We ran DD-RSH-CAM on Si_{As} in Al8SbAs7 in #216 (alloy with ordered site occupancy, 4b crystallographic site with 4 adjacent aluminum atoms, 2.48 Å away on average) (remark: this method missed its lab check) and found that its highest stable charge is 0.00 e and its lowest stable charge is -1 e.
When interstitial Cu in GaAlSb2 in P-4m2 (an ordered alloy) is calculated with DFT-HSE06 (remark: a lower state may be missing; this method missed its lab check), the highest stable charge is 1 e and the lowest stable charge is 0.00 e.
We ran DFT-HSE06 on K_{i} in MgZnO2 in #26 (chemically ordered alloy) (remark: a lower state may be missing; this method missed its lab check) and found that its highest stable charge is 1 e and its lowest stable charge is 0.00 e.
We ran DD-RSH-CAM on Ba_{Ta} in orthorhombic Ta3N5 (substitutional on Wyckoff letter c (multiplicity 4), nitrogen coordination number 6, mean neighbour distance 2.08 Å) (remark: a further charge may be stable) and found that its highest stable charge is 1 e and its lowest stable charge is -3 e.